First-principles data

formula, case, theory, remark, result
free pair of neutral cesium and rhenium atoms, "energies in the center-of-mass system, collision at zero impact parameter, lowest state found", scalar-relativistic r²SCAN, not checked against measurements, classical turning point at 300 eV 1.018 Å; classical turning point at 1000 eV 0.761 Å; classical turning point at 3000 eV 0.561 Å
"t-HfO2 (001) slab in vacuum (P42/nmc, 6 cation layers)", "indices for (a, b, c) = (3.6, 3.6, 5.2) Å, 4 H2O(ads) per 25 Å² on each side", r²SCAN+rVV10, "not checked against measurements; the film left that phase as it relaxed, and what it became depends on the search; some molecules are loosely bound and turn easily; sensitive to the arrangement of H", absolute vacuum-level difference between the two surfaces 1.26 eV